monoclinic ScBiO3 [Cc]
functional: GGA-PBEsol
lowest optical phonon at the zone centre (negative if imaginary): 23.06 cm⁻¹

monoclinic Cd4MgBeSe5Te [Cm]
functional: PET-OMat-S (machine-learned potential)
lowest optical phonon at the zone centre (negative if imaginary): 33.82 cm⁻¹

hexagonal Mg3N2 (trimagnesium dinitride) [P63/mmc], (0001) in-plane biaxial strain of -0.75%
functional: HSE06
lowest optical phonon at the zone centre (negative if imaginary): 142.3 cm⁻¹

tetragonal AuGaTe2 [I-42d]
functional: GGA-PBEsol
lowest optical phonon at the zone centre (negative if imaginary): 23.82 cm⁻¹

AgAl5 [C2/m]
functional: GGA-PBEsol
lowest optical phonon at the zone centre (negative if imaginary): 94.04 cm⁻¹
electron-phonon coupling constant λ: 0.492
electrons' mean free path at 300 K: 11.74 nm

cubic CsK3AuCl3 [Pm-3m], (111) in-plane biaxial strain of -3%
functional: GGA-PBEsol
lowest optical phonon at the zone centre (negative if imaginary): 20.46 cm⁻¹
mean electronic relative permittivity: 2.787
long-wavelength refractive index (mean over directions): 1.669
birefringence (extraordinary less ordinary index): 0.006

orthorhombic VNi5 [Cmmm]
functional: HSE06
lowest optical phonon at the zone centre (negative if imaginary): 168.9 cm⁻¹

hexagonal Zr2Se [P63/mmc]
functional: HISS
lowest optical phonon at the zone centre (negative if imaginary): 88.77 cm⁻¹

trigonal CsPbO6I [P312]
functional: r²SCAN
lowest optical phonon at the zone centre (negative if imaginary): 52.88 cm⁻¹

CaInO2Cl [C2/m]
functional: GGA-PBEsol
lowest optical phonon at the zone centre (negative if imaginary): 79.48 cm⁻¹

tetragonal SrRuGe3 [I4mm]
functional: PET-OMat-S (machine-learned potential)
lowest optical phonon at the zone centre (negative if imaginary): 92.43 cm⁻¹

HgZnSe2 [Cm], at 4 GPa
functional: PET-MAD-S 1.6 (machine-learned potential)
lowest optical phonon at the zone centre (negative if imaginary): 10.46 cm⁻¹

tetragonal HfPtPdAu [I-4m2], lattice parameters set to HfPtPdCu values
functional: GGA-PBEsol
lowest optical phonon at the zone centre (negative if imaginary): 134.6 cm⁻¹

tetragonal AgBiOSe [P4/nmm], (110) in-plane biaxial strain of +1.5%
functional: r²SCAN
lowest optical phonon at the zone centre (negative if imaginary): -26.49 cm⁻¹

rhombohedral ZrSe2 (zirconium(IV) selenide) [R-3m]
functional: r2SCAN+rVV10
lowest optical phonon at the zone centre (negative if imaginary): 113.9 cm⁻¹

trigonal Ag5Cu [P-3m1]
functional: HSE06
lowest optical phonon at the zone centre (negative if imaginary): 35.23 cm⁻¹